crystal	symmetry	system	theory	B0 [GPa]
Ti2SiN	R-3m	-	PET-MAD-S 1.6 (machine-learned potential)	160
Ga2Al4Sb3As3	P3m1	-	DFT-PBEsol	61
AlCuSSe	C2/m	-	PET-OMAD-S (machine-learned potential)	75
GeI2	P63mc	-	rev-vdW-DF2	17
Sr2NiO3Br	P4/nmm	-	DFT-r2SCAN	40
NaScS2	P63/mmc	-	PET-OMAD-S (machine-learned potential)	53
Y4Pd2ZnGa	R-3m	lattice fixed to that of Y4Cu2ZnGa	PET-OMat-S (machine-learned potential)	78
Cd2SeTe	R3m	lattice fixed to that of Hg2SeTe	PET-OMat-S (machine-learned potential)	34
SrLaRu2Ge2	P4mm	-	HISS	51
Sr2LuFeO6	Fm-3m	-	DFT-PBEsol	159
Zn8S6TeSe	Pm	-	SevenNet-0 (machine-learned potential)	61
Nb6MnIn	Pm-3	-	DFT-HSE06	190
Hf5Ga2B3	R-3m	-	MACE-MPA-0 (machine-learned potential)	105
LiTiIrSn	F-43m	-	optPBE-vdW	140
In6N3As2Sb	Cm	-	PET-MAD-S 1.6 (machine-learned potential)	78
BaCaPb	P4/nmm	-	DFT-HSE06	26